Simulation summary

| Formula | Symmetry | Method | Magnetic moment [μB per atom] |
|---|---|---|---|
| CeRu2Sb2 | I4/mmm | PBEsol | 0.15 |
| Rh$_{2}$CoAl$_{3}$ | P4/mmm, no. 123 | PBEsol | 0.04 |